Computed values

formula  case  method  remark  areal density of contacts between hafnium in the film and tungsten in the electrode [per nm²]  min. contact length (film Hf to electrode W) [angstrom]  mean separation of film Hf and electrode W atoms in contact across the interface [angstrom]
a shorted capacitor of polar (Pca21) Hf0.5Zr0.5O2 (001) between W(110) electrodes  8 cation planes thick, ordered alloy, at +2% biaxial strain, bcc W strained to fit the film, abrupt single-domain model, polarization counted from cubic fluorite, at the interface that the polarization points toward  r2SCAN+rVV10  not checked against measurements  13.3  2.85  3.25